Computed values

Q: What does CCSD(T)//ωB97X-D3(BJ) give for the gas-phase dissociative electron attachment e⁻ + AsH(OMe) → As(OMe) + H⁻ (remark: not checked against measurements)?
A: The thermochemical threshold E_th(0 K) is 2.10 eV.

Q: What does r²SCAN with spin–orbit coupling + Boltzmann transport with a constant mean free path give for C15b ZrCu5 (at the r2SCAN equilibrium geometry) (remark: the same calculation in r2SCAN missed its lab check; the mean Hall coefficient's sign depends on the scattering that is assumed)?
A: The 295 K ordinary Hall coeff. (low field, − for electrons, + for holes) is 0.504 ×10⁻¹⁰ m³/C.

Task: estimate the r²SCAN-D4/SMD//B3LYP-D4 result for the aqueous reaction with reactants HF and SiH(SiH3)3 and products SiHF(SiH3)2 and SiH4 (1 molar in pure water, molecules treated as undissociated, explicit solvent omitted) (remark: checked against only a few measurements; the continuum hydrates HF too weakly).
Answer: Gibbs free energy of reaction at 25 °C -85.0 kJ/mol

Task: estimate the HSE06-D3(BJ)//r²SCAN+rVV10 result for the reaction Mg* + 2 Hhfac(g) → Mg vacancy holding 2 H + Mg(hfac)2(g) at a top Mg atom (originally bonded to 5 O) on clean MgO(100) surface (1.41 nm² surface cell) (remark: r2SCAN+rVV10 missed its lab check on which materials etch).
Answer: overall reaction energy per removed atom -0.10 eV

Task: estimate the PBE0-D3(BJ)//ωB97X-D3(BJ) result for the reactant complex of the gas-phase reaction MoCl5 + cyclo[OSiH2OSiH2OSiH2] → Mo(OSiH2OSiH2OSiH2Cl)Cl4 (doublet; second reactant: a molecular model of a siloxane ring of three Si; surface modeled: silica) (remark: not checked against measurements).
Answer: ΔH(298 K) relative to separated reactants -40.3 kJ/mol

Task: estimate the rev-vdW-DF2 result for Ta(NMe2)5 adsorbed on bare Rh(111) (coverage 1.01 per nm², reacted: split into TaC8H24N4 (on Rh) and C2H6N (on Rh), 1 Ta-N bond opened) (remark: the same calculation in r2SCAN+rVV10 missed its lab check; other products may be lower).
Answer: adsorption energy of the reacted state relative to the gas-phase molecule (negative if exothermic) -2.31 eV

Q: What does r²SCAN give for N at an interstitial site (N_i) in tungsten disilicide (I4/mmm) (remark: not checked against measurements)?
A: The ΔE_f relative to the most stable N site (W-rich limit set by E_f = 0 for a native defect) is 1.48 eV, the ΔE_f relative to the most stable N site (Si-rich limit set by E_f = 0 for a native defect) is 2.63 eV and the defect formation energy relative to the lowest-energy N site, with chemical potentials halfway between their extremes is 0.10 eV.

Q: What does r²SCAN ΔSCF on r²SCAN+rVV10 geometries give for an N atom (in C6H18N3Sn; bonded to 2 C and Sn, and to Ir of the surface; one of 2 alike) of reacted Sn(NMe2)4 (split into C6H18N3Sn (on Ir) and C2H6N (on Ir)) on pristine Ir(111) (adsorbate coverage of 0.98 per nm²) (remark: its lab check passed, but had no case like this; other products may be lower)?
A: The BE(N 1s) relative to the Fermi edge with single-line experimental calibration is 398.54 eV.

Task: estimate the HSE06 on r²SCAN geometries result for an O atom (bonded to 3 In and 1 Zn; 3.48 Å from the defect) at an O vacancy holding one H (charge +1; as H on metal; the missing O was bonded to 3 In; nearest metals In at 2.1 Å, In at 2.1 Å, In at 2.6 Å, In at 3.3 Å and Zn at 3.5 Å) in non-crystalline In–Ga–Zn oxide with [In]:[Ga]:[Zn] = 2:1:2 (remark: such values missed their lab check; a learned potential made the glass).
Answer: ¹⁷O QCC (C_Q) -3.12 MHz

Task: estimate the LAK on r²SCAN geometries result for an In atom (bonded to 5 O; 3.05 Å from the defect) at interstitial H (charge +1; as a hydroxyl; nearest metals Zn at 2.4 Å, Zn at 2.5 Å, Ga at 2.6 Å, In at 2.8 Å and Zn at 2.8 Å) in InGaZnO4 quenched into the amorphous state at 270 K ps⁻¹ (remark: such values missed their lab check, which had only other elements; a learned potential made the glass; includes a lasting rearrangement of the glass).
Answer: C_Q(¹¹⁵In) -159 MHz

Task: estimate the LAK on r²SCAN geometries result for an In atom (bonded to 6 O; 2.62 Å from the defect) at interstitial H (charge -1; as a hydroxyl; nearest metals Zn at 2.3 Å, In at 2.5 Å, In at 2.6 Å, In at 2.6 Å and In at 2.8 Å) in non-crystalline In–Ga–Zn oxide with [In]:[Ga]:[Zn] = 4:1:1 (remark: such values missed their lab check, which had only other elements; a learned potential made the glass; it may ionize in a larger cell; metals trap two of the electrons, and in HSE06 such forms are almost never as stable as charge +1; the sign means little, as η is near 1).
Answer: C_Q(¹¹⁵In) -118 MHz

Task: estimate the LDA result for wurtzite AlN with Ca on 16.7% of the cation sites and Si on 16.7% of the cation sites ((0001) film at -1% biaxial strain, one quasi-random Al32Ca8Si8N48 cell) (remark: not checked against measurements).
Answer: ε_11^S (static, ⊥ c) 9.30 and static dielectric tensor component ε_33 at fixed strain 11.03

Q: What does r²SCAN-D4//ωB97X-D3(BJ) give for the gas-phase reaction e + ReO3 → ReO2 + O⁺ + 2e (remark: not checked against measurements)?
A: The thermochemical threshold E_th(0 K) is 20.50 eV.

Q: What does PBEsol give for the band of the bend of OH bonded to two Al (the higher in wavenumber of 2 such; 2 modes per cell) at the reacting site after the step O-H* + HfCl4 → O-HfCl3* + HCl on surface-hydroxylated α-Al2O3(0001) with bridge-bonded OH at an areal density of 15.3 nm⁻² (cell area 1.4 nm²) (remark: not checked against measurements; the product may have lower forms; rough, from few k-points)?
A: The IR intensity per cell summed over both in-plane directions is 470 km/mol.

Q: What does LAK ΔSCF on r²SCAN geometries give for an O atom (neighbours Ga at 1.83 Å (which has 4 O), Ga at 1.83 Å (4 O), Zn at 1.90 Å (4 O)) in non-crystalline In–Ga–Zn oxide with [In]:[Ga]:[Zn] = 1:4:1 (undefected host, quenched structure no. 1) (remark: not checked against measurements; a learned potential made the glass)?
A: The O 1s BE shift vs. mean O BE of the defect-free film is 0.41 eV.

Q: What does r²SCAN+rVV10 give for β-phase Si3N4(0001) with 6.0 NH2 and 6.0 NH per square nanometre and NH3 adsorbed on it (0.67 intact molecules per nm²)?
A: The q_ads (Bader, net) is -0.01 e and the vacuum level shift ΔE_vac due to adsorption is 0.07 eV.